Computed values

At the LAK level, ordered Nb4NiSn0.5Si0.5 in P422 (remark: doubtful: it includes the strain energy of another functional's geometry) shows an energy of mixing ΔE_mix (reference states: Nb4NiSi and Nb4NiSn, both in space group P4/mcc) of 23.71 meV/atom.